r²SCAN gives monoclinic Li₂PbMg₃O₆ in C2/m, #12 an energy separation between the two highest valence bands of 0.00 eV.
r2SCAN+rVV10 gives monoclinic CrTa₂Se₆ in C2/m, #12 a magnitude of the Cr spin magnetic moment with spin-orbit coupling of 2.71 μ_B and a net spin magnetisation including spin-orbit coupling of 2.63 μB per formula unit.
r²SCAN gives cubic ordered Zr₀.₅Ti₀.₅W₂ in F4̄3m, #216 an imaginary dielectric function ε2 (interband only) at 0.5 eV of 15, an imaginary dielectric function ε2 (interband only) at 0.75 eV of 23, an imaginary dielectric function ε2 (interband only) at 1 eV of 32, an imaginary dielectric function ε2 (interband only) at 1.25 eV of 38, an imaginary dielectric function ε2 (interband only) at 1.5 eV of 35 and an imaginary dielectric function ε2 (interband only) at 2 eV of 35.
r2SCAN+U+rVV10 gives triclinic Ni(H₃PO₄)₂(H₂PO₄)₂ in P1̄, #2 a Curie–Weiss temperature of 1.0 K.